{"compound": "Fe3AlGe", "space_group": "R-3m", "system": "(10-11) facet, slab thickness = 12.6 Å", "method": "DFT-r2SCAN", "net magnetization [μB/atom]": 1.41}
{"compound": "Pt5Cu4", "space_group": "I4/mmm", "system": "(100) facet, slab thickness = 4.0 Å", "method": "DFT-r2SCAN", "γ_surf [J/m^2]": 1.91}
{"compound": "TaRhCoZn", "space_group": "F-43m", "system": "(110) facet, slab thickness = 6.4 Å", "method": "DFT (LDA)", "calculated E_gap [eV]": 0.00}
{"compound": "Ca5In", "space_group": "P4/mmm", "system": "silver at the indium position (Ag_In), 1 out of 4", "method": "DFT (LDA)", "substitution energy E_sub [eV]": 0.59}
{"compound": "Sc3MoN4", "space_group": "P2/c", "system": "sulfur at the nitrogen position (S_N) (next to 1 Mo and 5 Sc), 1 out of 16", "method": "DFT-PBEsol", "DOS within ~0.4 eV of E_F [states/eV per atom]": 0.246}
{"compound": "ordered PbS0.2Se0.4Te0.4", "space_group": "Fmm2", "system": "antimony at the tellurium position (Sb_Te) (site 1 of 2), 1 out of 6", "method": "DFT-HSE06", "substitution energy E_sub [eV]": 1.28}
{"compound": "ZrTa5Ir2", "space_group": "P-4m2", "method": "PET-OMat-S (machine-learned potential)", "compression modulus [GPa]": 214}
{"compound": "Hf4ZrTiN6", "space_group": "P3", "method": "HISS", "DOS within ~0.4 eV of E_F [states/eV per atom]": 0.208}